Computed values

According to PET-MAD-S 1.6 (machine-learned potential), monoclinic ordered NbRhAs<sub>0.25</sub>P<sub>0.75</sub> [Pm] has a v<sub>t</sub> (polycrystal) of 2.685 km/s and a Θ<sub>D</sub> (elastic) of 368.2 K.
According to PET-OMat-S (machine-learned potential), monoclinic ordered Sn<sub>0.25</sub>Ge<sub>0.75</sub>S<sub>0.5</sub>Te<sub>0.125</sub>Se<sub>0.375</sub> [Cm] has a v<sub>t</sub> (polycrystal) of 1.917 km/s and a Θ<sub>D</sub> (elastic) of 219.1 K.
At the r2SCAN level, triclinic Cd<sub>3</sub>Hg<sub>2</sub>S<sub>2</sub>Se<sub>4</sub>Zn [P1] shows a v<sub>t</sub> (polycrystal) of 1.668 km/s and a Θ<sub>D</sub> (elastic) of 187.0 K.
According to PET-OMAD-S (machine-learned potential), monoclinic ordered Mg<sub>0.6</sub>Cd<sub>0.2</sub>Zn<sub>0.2</sub>S<sub>0.6</sub>Se<sub>0.4</sub> [Cm] has a v<sub>t</sub> (polycrystal) of 2.225 km/s and a Θ<sub>D</sub> (elastic) of 260.0 K.
At the PET-OMat-S (machine-learned potential) level, monoclinic ordered In<sub>2</sub>Al<sub>2.5</sub>Ga<sub>0.5</sub>As<sub>4</sub>Bi [C2] shows a v<sub>t</sub> (polycrystal) of 2.415 km/s and a Θ<sub>D</sub> (elastic) of 264.0 K.
At the MACE-MPA-0 (machine-learned potential) level, Nb4CoPtAl6 [P-3m1] shows a v<sub>t</sub> (polycrystal) of 3.561 km/s and a Θ<sub>D</sub> (elastic) of 473.0 K.
At the PET-OMat-S (machine-learned potential) level, monoclinic Co<sub>2</sub>IrMoSi<sub>3</sub>Ti<sub>2</sub> [Pm] shows a v<sub>t</sub> (polycrystal) of 3.462 km/s and a Θ<sub>D</sub> (elastic) of 484.2 K.
According to PET-MAD-S 1.6 (machine-learned potential), orthorhombic Cu<sub>2</sub>GeSe<sub>2</sub>Te<sub>2</sub>Zn [Fmm2] has a v<sub>t</sub> (polycrystal) of 2.111 km/s and a Θ<sub>D</sub> (elastic) of 242.0 K.
At the MACE-MPA-0 (machine-learned potential) level, monoclinic ordered YAgSe<sub>0.75</sub>S<sub>0.25</sub>Te [Cm] shows a v<sub>t</sub> (polycrystal) of 1.543 km/s and a Θ<sub>D</sub> (elastic) of 171.9 K.
At the MACE-MPA-0 (machine-learned potential) level, monoclinic intermetallic Ni<sub>2</sub>CuAg<sub>5</sub>Al<sub>2</sub> [Pm] shows a v<sub>t</sub> (polycrystal) of 1.927 km/s and a Θ<sub>D</sub> (elastic) of 258.3 K.
At the SevenNet-0 (machine-learned potential) level, orthorhombic intermetallic FeCu<sub>2</sub>Pt<sub>2</sub>Pd<sub>4</sub> [Imm2] shows a v<sub>t</sub> (polycrystal) of 1.714 km/s and a Θ<sub>D</sub> (elastic) of 237.2 K.
At the PET-MAD-S 1.6 (machine-learned potential) level, Hf3Cu4SiGe [P-6] shows a v<sub>t</sub> (polycrystal) of 2.679 km/s and a Θ<sub>D</sub> (elastic) of 358.8 K.